At the HSE06 on r2SCAN geometries level, a Zn atom (bonded to 4 O at 1.97 to 2.02 Å) in low-density amorphous InGaZnO4 (5.53 g/cm³) (pristine, quenched model 8) (remark: such values missed their lab check; a learned potential made the glass) shows a quadrupole coupling C_Q of ⁶⁷Zn of -18.8 MHz.